Task: estimate the PBEsol ΔSCF on r2SCAN+rVV10 geometries result for a C atom (in a molecule with no bond to the surface; bonded to O and 3 C) of intact adsorbed tBuOH on amorphous SiO₂ with 4.1 OH groups/nm² (θ = 0.69 nm⁻²) (remark: its lab check passed, but had no case like this; one small patch, and a learned potential made the glass; the surface is metastable, as it has a lower form).
Answer: core-level C 1s binding energy (from the vacuum level of the adsorbate-free surface, calibrated to one measured line) 292.37 eV

Q: What does HSE06 ΔSCF on r2SCAN+rVV10 geometries give for a C atom (bonded to 3 H and Al) of intact adsorbed AlMe2(OiPr) on bare (1̄11) surface of monoclinic HfO₂ (θ = 0.76 nm⁻²) (remark: its lab check passed, but had no case like this)?
A: The core-level C 1s binding energy (from the vacuum level of the adsorbate-free surface, calibrated to one measured line) is 288.54 eV.